Computed values

RPBE//rev-vdW-DF2 run on HCOO on Ru(10-15) with 8.9 preadsorbed O atoms per nm², cell cross-section 1.35 nm^2 (remark: the same calculation in rev-vdW-DF2 missed its lab check on clean surfaces; the search may have missed a lower arrangement of the layer) finished: formation energy taking H2O(g), CH4(g) and H2(g) as reference states = 1.94 eV, change in E_ads with respect to the pristine surface (positive = less strongly bound) = 1.14 eV
optB88-vdW//rev-vdW-DF2 run on bond scission in CH2C(CH2)NCH* to give CH2C(CH2)N* and CH* on NiSi(010) with a mixed Ni–Si termination (axis convention b < a < c) (remark: the same calculation in rev-vdW-DF2 missed its lab check; the saddle has no imaginary mode on a rigid slab) finished: transition-state energy relative to the adsorbed reactant = 1.09 eV
optB86b-vdW on r²SCAN geometries run on TaN [#187], vacancy-assisted manganese migration, substituting for N, as a complex with a vacant N site (remark: not checked against measurements) finished: E_b(solute–vacancy), with E_b > 0 for attraction = 0.87 eV
PBE0-D3(BJ)/SMD//B3LYP-D4 run on H3PO4-promoted aqueous Ge-Ge hydrolysis in germanium modeled as the GeH(OH)2-GeH3 cluster, 3 more waters included explicitly, 1 mol dm⁻³ etchant, proceeds directly with no adduct (remark: this method missed its lab check; the change with temperature is unreliable; ωB97M-V's barriers for Ge and SiGe are far above those from measured etch rates) finished: log10 of the Eyring rate constant per bond (s⁻¹) at 80 °C and 1 M etchant = -10.4, log10 of the Eyring rate constant per bond (s⁻¹) at 160 °C and 1 M etchant = -8.0
DD-r²SCAN run on 4H-SiC [P63mc], Mg on Si's site next to P on C's site, on the quasi-cubic site of C and the quasi-cubic site of Si, net spin 2 μB at charge +1 and 1 μB at charge 0 (remark: the spin is unsure; from an extrapolated curve; such barriers missed their lab check, and real ones can be far lower) finished: ΔE_b for hole capture, q = 0 (classical, from potential energy curves along the configuration coordinate) = 0.04 eV
HSE06-D3(BJ)//r²SCAN+rVV10 with a CCSD(T) cluster correction run on β-Si3N4(0001) surface with 6.0 NH2 groups and 6.0 NH groups per nm², etch step (*N)2(*NH)Sn(NH2) + HF(g) → (*N)2(*NH)SnF + NH3(g) (HF replacing NH2; Sn in place of the reacting Si atom), supercell cross-section 1.50 nm² (remark: not checked against measurements) finished: pre-reaction adsorption energy (negative = favorable) = -0.71 eV, ΔE_rxn with reactants and products at infinite separation = -0.53 eV, ΔE (separated reactants → adsorbed products) = -0.74 eV, desorption energy E_des of the volatile product = 0.21 eV
r2SCAN meta-GGA run on amorphous In-Ga mixed oxide with a molar In-to-Ga ratio of 1:2, O atom (neighbours Ga at 1.82 Å (which has 3 O), Ga at 1.89 Å (5 O), In at 2.10 Å (6 O); 2.7 Å from the defect) at an O vacancy (charge 0; the missing O was bonded to 3 Ga; nearest metals Ga at 1.4 Å, Ga at 1.6 Å, Ga at 2.3 Å, In at 3.2 Å and In at 3.7 Å) (remark: not checked against measurements; a learned potential made the glass; includes a lasting rearrangement of the glass; with the core hole its sign may differ) finished: initial-state O 1s core-level binding energy shift relative to the O average in the defect-free film = -0.80 eV, O 1s binding energy shift without final-state effects, relative to the same atom in the absence of the defect = -0.76 eV
ωB97M-V/SMD//B3LYP-D4 with no outer waters run on aqueous half-reaction [TeOF2(OH)3]⁻ + 2 H⁺ + 2 e⁻ ⇌ [TeF2(OH)3]⁻ + H2O (remark: this method missed its lab check; the method's mean absolute error on like measurements is 0.49 V) finished: standard-state reduction potential referenced to SHE = 1.06 V
DD-r²SCAN run on baddeleyite-type HfO2, Va_O-N_O complex, at O sites with 3 Hf neighbors (average 2.08 Å) and 3 Hf neighbors (average 2.08 Å), spin moment 0 μB in the +3 charge state and 1 μB in the +2 charge state, with the +2 charge state in a metastable structure (remark: one charge is never the lowest (negative U); such values missed their lab check) finished: photoluminescence linewidth at 0 K for recombination of a conduction-band electron with the defect in charge state +3 = 0.50 eV
HSE06 on r²SCAN geometries run on amorphous In-Ga-Zn-O (In:Ga:Zn = 1:3:2), H atom (of a hydroxyl; nearest O at 0.975 and 2.15 Å; its O has Ga at 1.87 Å (which has 4 O), In at 2.20 Å (5 O)) at interstitial H (charge +1; as a hydroxyl; nearest metals Ga at 2.4 Å, In at 2.6 Å, Ga at 2.7 Å, Zn at 2.9 Å and Ga at 3.2 Å) (remark: such values missed their lab check, which had only other elements; a learned potential made the glass) finished: ²H NMR quadrupolar coupling parameter C_Q = 0.266 MHz, η (EFG) = 0.06
r2SCAN meta-GGA run on TaC [Fm-3m], in tension along [110], other stresses relaxed finished: lateral strain ε_lat parallel to [001] at 1% axial extension = -0.1 %, lateral strain ε_lat parallel to [001] at 2.5% axial extension = -0.2 %, lateral strain ε_lat parallel to [001] at 5% axial extension = -0.6 %, lateral strain ε_lat parallel to [001] at 7.5% axial extension = -1.0 %
r2SCAN meta-GGA run on monoclinic ZrO2 [P21/c], C on O's site next to Nb on Zr's site, charge -1, on the O site with 4 Zr at 2.15 to 2.27 Å, atom: O with 2 Zr at 2.02 to 2.04 Å and 1 Nb at 2.28 Å, 2.3 Å from the defect finished: QTAIM atomic charge of O in the ground state = -1.29 e, change in O Bader charge relative to the perfect crystal = 0.01 e
ωB97M-V//ωB97X-D3(BJ) run on gas-phase dissociation SbCl2(NHtBu)⁻ → SbCl(NHtBu) + Cl⁻ (remark: not checked against measurements) finished: dissociation energy at 0 K = 1.40 eV
HSE06 on r²SCAN geometries run on amorphous Ga-Zn oxide (Ga:Zn = 1:1), Zn atom (bonded to 4 O; 3.53 Å from the defect) at interstitial H (charge -1; as a hydroxyl; nearest metals Zn at 2.4 Å, Ga at 2.5 Å, Ga at 2.6 Å, Zn at 2.6 Å and Ga at 2.9 Å) (remark: such values missed their lab check; a learned potential made the glass; metals trap two of the electrons) finished: ⁶⁷Zn quadrupole coupling C_Q (eQV_zz/h) = 24.6 MHz
HSE06-D3(BJ)//r²SCAN+rVV10 run on amorphous Al2O3 slab carrying 7.2 F atoms per nm² of surface, etch step *AlF2 + *O + HF(g) + HF(g) → *AlF2-F + *O-H + HF(g) (HF splitting its H-F bond over AlF2 and O, with a second HF as the proton's relay), initial bond lengths of the site's one Al: Al–F 1.65 and 1.72 Å, Al–O 1.79 and 1.82 Å, 1.11 nm² surface cell (remark: not checked against measurements; a better way to the gas may need less; one patch of a glass that a learned potential made; one site of one small amorphous model; the surface is metastable, as it has a lower form) finished: desorption energy E_des of the volatile product = 0.74 eV
HSE06 hybrid DFT run on oxygen vacancy (V_O) close to the interface of indium-terminated InP(001) with Al2O3, 5.8 Å into the amorphous Al2O3 from interface 2, the lower cation-terminated (001) face of InP against Al2O3, at a site bonded to 3 Al (remark: one site in one model; a nearby site is lower; a lower state of another sort isn't counted; not converged with the cell's size; a lower structure may be missing; this method missed its lab check; includes rebonding) finished: 1D configuration coordinate offset ΔQ, charge states +2/+1 = 12.8 amu^½ Å
r²SCAN ΔSCF on r²SCAN+rVV10 geometries run on clean In0.5Ga0.5As(110) surface, surface As atom (bonded to 2 Ga and In, and to F of the adsorbate; 0.6 Å below the adsorbate-free surface's top heavy atom) beside reacted XeF2 (split into Xe (with no bond to the surface), F (on Ga) and F (on As)), at a coverage of 0.69/nm² (remark: its lab check passed, but had no case like this; the alloy is an ordered stand-in; its calibration, in a metal, may not carry over; other products may be lower) finished: As 3d5/2 BE (vs. E_vac of the adsorbate-free surface, one-point calibration to experiment) = 46.90 eV
DFT-LDA run on polar orthorhombic (Pca21) ZrO2 with Mg on 6.25% of the cation sites and Mo on 6.25% of the cation sites, stress-free, one quasi-random Zr28Mg2Mo2O64 cell, single domain, axis 1 the long one and 3 along the polarization as counted from fluorite (remark: not checked against measurements) finished: piezoelectric stress coefficient e33 = -1.90 C m⁻², piezoelectric stress coefficient e31 = -1.71 C m⁻², piezoelectric stress coefficient e32 = -1.80 C m⁻², piezoelectric stress coefficient e15 = -0.24 C m⁻², piezoelectric stress coefficient e24 = 0.84 C m⁻²
r2SCAN meta-GGA run on amorphous In-Zn mixed oxide with a molar In-to-Zn ratio of 1:1, O atom (bonded to 2 In and 2 Zn at 2.05 to 2.19 Å), defect-free quenched configuration #7 (remark: such values missed their lab check; a learned potential made the glass) finished: C_Q(¹⁷O) = -1.08 MHz, η (EFG) = 0.75
r2SCAN meta-GGA run on sinoite (Si2N2O), B_Si, net magnetization 2 μB (q = +1), 1 μB (q = 0) (remark: one charge would lose its carrier to a band; such barriers missed their lab check, and real ones can be far lower) finished: ΔE_b for hole capture, q = 0 (classical, from potential energy curves along the configuration coordinate) = 0.23 eV
HSE06 hybrid DFT run on amorphous InGaZnO4 capped with amorphous SiO2, O atom (bonded to 2 Ga at 1.81 to 1.82 Å with an angle of 151°; 1.9 Å from the defect's centre; 3.9 Å into the amorphous InGaZnO4 from the interface) at a Ga vacancy with added 2 H (charge -1; 2.4 Å into the amorphous InGaZnO4 from the interface) in a stack (remark: one small model of the interface; includes a wider rearrangement of the stack; atoms move off their sites) finished: O IAO charge (ground state) = -0.81 e
PBEsol on HSE06 geometries run on cubic In2O3, Mg_In-Ge_In complex, charge +1, spin 1/2, on the In site with 6 O at a mean 2.18 Å and the In site with 6 O at a mean 2.19 Å, about C1 symmetry, nucleus: Ge with 6 O at 1.91 to 1.98 Å, part of the defect, 5.12 Å from the atom with the most spin (remark: a lower, rearranged state exists) finished: germanium-73 quadrupole coupling constant (QCC) = -10.8 MHz, integrated spin magnetization in the atom's Voronoi volume = 0.000 electrons
transition-state theory with Eckart tunneling on ωB97M-V//ωB97X-D3(BJ) (ωB97X-V for some structures) run on the gas-phase ligand exchange Co(CH2CHCH2)(CO)3 + BCl3 → CoCl(CO)3 + BCl2CH2CHCH2 (remark: not checked against measurements; part of the path wasn't followed, so the barrier may be higher; needs a change of spin, so may be far slower) finished: log10 k_HPL (singlet pathway, T = 100 °C, k in cm³/molecule/s) = -24.8, log10 k_HPL (singlet pathway, T = 200 °C, k in cm³/molecule/s) = -22.8, log10 k_HPL (singlet pathway, T = 300 °C, k in cm³/molecule/s) = -21.5, log10 k_HPL (singlet pathway, T = 400 °C, k in cm³/molecule/s) = -20.5
ωB97X-D3(BJ) run on transition state of the gas-phase oxygen transfer Ru(cymene) + N2O → RuO(cymene) + N2, triplet path, step 2 of 2; cymene: p-cymene finished: N–O separation for the bond that undergoes scission in the reaction = 1.55 angstrom, MBO of the N–O bond that breaks in the reaction = 0.75, Ru-O internuclear distance for the bond formed in going from reactants to products = 1.99 angstrom, Mayer bond order of the Ru–O bond formed in the reaction = 0.66